Computed values

Crystal & Symmetry & System & Method & Remark & N(E) within ~0.2 eV of E_F [states/eV per atom] & Degree of spin polarisation around E_F [%] & Largest on-site spin moment [μ_B] & Orbital moment of the most magnetic element [μ_B] & Strain-induced change in total energy [meV per atom] & Mean biaxial stress (tension positive) [GPa] \\
\hline
Co5Ti & F-43m & under biaxial strain of +0.75% in the (001) plane & r²SCAN & doubtful & 1.039 & -56.90 & 1.903 & 0.069 & 1.073 & 1.662 \\